First-principles data

| Crystal | Space group | Functional | per-atom electron population of the occupied Ge(4p) states | Band center ε_4p − EF of occupied Ge states [eV] |
|---|---|---|---|---|
| Ge2NiZr3 | Pnma, no. 62 | r2SCAN | 3.2 | -2.97 |